Compound	Symmetry	Method	Average electron effective mass [m_e]
PbAl$_2$ZrO$_6$	I-42m, #121	GGA-PBEsol	0.93
NaIF$_2$	R-3m, #166	PBE+D3(BJ)	0.78